When Mg3TeSe2 (R3m) (compare: mixture) is calculated with RPBE, the volume in RPBE is 30.28 Å³ per atom and the formation energy in RPBE is -1.096 eV per atom.
When Na2MgPdH4 (P4/mmm) is calculated with r2SCANh, the computed least direct gap is 1.24 eV, the density is 3.00 g/cm³ and the energy above competing phases is 79 meV/atom.
When antiperovskite Mg3AsN is calculated with HSE06, on the structure from HSEsol, of the electrons alone, at long wavelengths, the refractive index in HSE06 is 2.918 and the birefringence in HSE06 is 0.000.
We ran DFT-r2SCAN on La2CuGaO6 (I4/m) and found that its largest atomic moment is 0.99 μB, its magnetisation is 0.00 T and its lead of parallel spins over the best other order is -64.9 meV per magnetic atom.
When cadmium pyrovanadate (P-31m) is calculated with a learned potential, harmonic, on a structure that the potential relaxed and DFT didn't, the lowest optical phonon at Γ (negative if imaginary) by a learned potential is 52 cm⁻¹, the highest phonon at Γ without the LO shift by a learned potential is 926 cm⁻¹, the lowest phonon among the waves that double the cell (negative if imaginary) by a learned potential is 27 cm⁻¹, the most imaginary phonon (negative, or 0 if there is none) by a learned potential is 0 cm⁻¹, the top of the phonon spectrum by a learned potential is 1050 cm⁻¹ and the mean phonon frequency by a learned potential is 365 cm⁻¹.
When CaZrN2 (R-3m) is calculated with DFT-HSE06, the bulk modulus in HSE06 is 178 GPa, the shear modulus in HSE06 is 135 GPa and the Young's modulus in HSE06 is 324 GPa.
We ran DFT-r2SCAN on inverse spinel diiron nickel tetraoxide (Imma) and found that its density is 5.44 g/cm³ and its cohesive energy is 5.20 eV/atom. Experimentally, NiFe2O4 (spinel, Fd-3m) has a density of 5.38 g/cm³ (298 K).
When CsNaBe2O3 (Amm2) is calculated with r2SCAN+rVV10, the density is 2.94 g/cm³ and the cohesive energy is 4.86 eV/atom.
When Na3MnFe2O6 (P-1) is calculated with r2SCAN+U, the magnetic moment is 0.5 μB per atom.
We ran DFT-r2SCAN on Ni3Zn2Al (P-3m1) and found that its magnetic moment is 0.0 μB per atom.
We ran DFT-r2SCAN on K2SrP4O12 (I-4) and found that its shear modulus is 24 GPa and its Young's modulus is 55 GPa.
When Nb2BP (P63/mmc) is calculated with DFT-r2SCAN, the shear modulus is 144 GPa and the Young's modulus is 353 GPa.
When Rb3CrS4 (P-421c) is calculated with DFT-r2SCAN, the volume is 31 Å³ per atom.
We ran DFT-r2SCAN on RbAgPd2F6 (R32) and found that its magnetic moment is 0.0 μB per atom.
We ran r2SCAN+U on NaMn2O4 (P21) and found that its magnetic moment is 0.0 μB per atom.
We ran HSEsol on K3Se2Cl (P-62m) and found that its magnetic moment is 0.0 μB per atom.